Computed values

Q: What does r2SCAN+SOC give for a neutral Ir vacancy (V_{Ir}) (site 3 of 3) in MoIr5Al4 intermetallic (P4/mmm) (40-atom cell)?
A: The DOS near E_F (about ±0.4 eV) is 0.245 states/eV per atom.

Q: What does r2SCAN+SOC give for a neutral Si vacancy (V_{Si}) (next to 1 Ge, 4 Mo, 4 Si and 1 W) in ordered W0.5Mo0.5Ge0.5Si1.5 (P4/mmm) (48-atom cell)?
A: The DOS near E_F (about ±0.4 eV) is 0.247 states/eV per atom.